## interstitial O₂ in amorphous Ga-Zn-O (Ga:Zn = 1:5), n-type limit with EF at the CBM, vs. O₂ gas
HISS results
remark: a learned potential made the glass; not checked against measurements, and a related check on crystals missed; without dispersion
formation energy SD over void-adjacent sites (net charge 0): 0.35 eV
formation energy SD over void-adjacent sites (net charge -1): 0.40 eV
formation energy SD over void-adjacent sites (net charge -2): 0.37 eV